Relaxed structures from a DFT study of the reaction SiCl4* → SiCl3* + Cl* on Si-terminated TaSi2(10-12) precovered with 6.5 CH3O per nm²

They can include metastable forms and reference structures, such as a clean host or a free molecule. Learned potentials proposed many of the starting structures, and made any amorphous part.

A slab (C10H30O10Si60Ta27), relaxed in rev-vdW-DF2 with the first 45 atoms held:
137
Lattice="14.3049 0 0 -4.6427 10.6756 0 0 0 30" pbc="T T F"
Si 10.787 1.638 6
Si 6.519 2.264 6.038
Si -0.298 5.197 6
Si 9.74 5.822 6.038
Si 2.923 8.755 6
Si -1.344 9.381 6.038
Si 13.721 0.529 6.488
Si 2.636 4.087 6.488
Si 5.857 7.646 6.488
Ta 8.317 0.564 6.88
Si 4.068 1.101 6.86
Ta 11.538 4.123 6.88
Si 7.289 4.66 6.86
Ta 0.454 7.681 6.88
Si 10.509 8.218 6.86
Ta 0.257 3.004 7.31
Ta 3.478 6.563 7.31
Ta 6.698 10.121 7.31
Ta 1.67 0.107 7.74
Ta 4.891 3.665 7.74
Ta 8.112 7.224 7.74
Si 9.069 3.049 7.759
Si -2.015 6.607 7.759
Si 1.205 10.166 7.759
Si 12.182 1.921 8.132
Si 1.098 5.48 8.132
Si 4.319 9.038 8.132
Si 6.761 2.045 8.581
Si 2.493 2.671 8.62
Si 9.981 5.604 8.581
Si 5.714 6.229 8.62
Si -1.103 9.162 8.581
Si 8.935 9.788 8.62
Si 9.695 0.936 9.069
Si -1.389 4.494 9.069
Si 1.831 8.053 9.069
Si 0.042 1.508 9.442
Si 3.263 5.067 9.442
Si 6.483 8.625 9.442
Ta 4.291 0.971 9.461
Ta 7.512 4.53 9.461
Ta 10.733 8.088 9.461
Ta 10.536 3.411 9.891
Ta -0.548 6.97 9.891
Ta 2.672 10.528 9.891
Ta 11.953 0.535 10.324
Si 5.044 3.46 10.31
Ta 0.858 4.076 10.276
Si 8.277 7.008 10.313
Ta 4.093 7.64 10.304
Si -2.809 10.57 10.313
Si 8.171 2.316 10.693
Si 11.399 5.867 10.696
Si 0.313 9.443 10.679
Si 12.792 3.139 11.148
Si 1.702 6.634 11.12
Si 4.921 10.199 11.15
Si 2.691 2.454 11.248
Si 9.145 9.576 11.203
Si 5.881 6.014 11.318
Si 8.861 4.914 11.741
Si -2.203 8.498 11.725
Si 5.614 1.384 11.772
Ta 0.267 1.425 11.99
Ta 3.466 4.946 11.993
Ta 6.703 8.513 11.984
Si 2.514 8.977 12.117
Si 10.352 1.899 12.151
Si -0.678 5.423 12.151
Ta 3.296 0.243 12.431
Ta 6.528 3.78 12.382
Ta 9.751 7.376 12.387
Ta 7.932 0.814 12.808
Ta 0.071 7.942 12.783
Si 12.135 0.119 12.938
Si 1.141 3.859 12.88
Ta 11.107 4.431 12.894
Si 4.302 7.432 12.944
Si -3.696 9.921 13.16
Si 4.192 2.892 13.34
Si 7.42 6.363 13.282
Si 12.647 2.326 13.418
Si 8.738 3.148 13.53
Si -2.253 6.738 13.455
Si 0.967 10.227 13.454
Si 1.93 6.368 13.736
Si 4.998 9.747 13.735
O 3.489 1.597 14.288
O 10.012 8.723 14.296
O 5.478 3.43 14.435
O 9.702 4.109 14.599
O -1.198 7.435 14.635
O 6.568 0.354 14.661
O 12.322 3.41 14.706
O 7.302 5.966 14.923
H 1.626 1.977 15.145
H -0.301 4.59 15.156
H 8.162 9.138 15.175
C 2.646 1.682 15.444
O 1.987 6.189 15.414
O 5.436 9.582 15.378
H 3.513 4.763 15.537
C 9.199 8.907 15.464
H 5.354 6.245 15.615
H 6.982 2.712 15.675
C 5.929 3.03 15.731
C -1.079 3.996 15.661
H -1.71 9.115 15.744
H 6.432 7.642 15.848
H 2.699 9.418 15.767
H 2.62 0.685 15.911
H 9.792 0.926 15.873
C 6.39 6.543 15.852
C -1.399 8.068 15.894
C 2.227 10.401 15.919
H 11.46 0.317 16.049
C 9.71 4.318 16.008
H 9.215 7.965 16.034
H 5.328 2.186 16.1
H 9.613 9.727 16.074
C 10.394 0.043 16.166
H 3.055 2.414 16.156
C 2.768 5.279 16.169
H 10.158 5.306 16.199
H -0.609 3.194 16.253
H -1.67 4.647 16.321
H 5.837 3.886 16.418
H 8.677 4.317 16.382
H -0.445 8.035 16.442
H 7.558 0.383 16.468
H 10.305 3.534 16.504
H -2.178 7.53 16.462
H 1.293 10.278 16.491
H 2.111 4.523 16.636
H 6.647 6.167 16.857
H 3.295 5.826 16.968
H 5.558 10.479 17.224
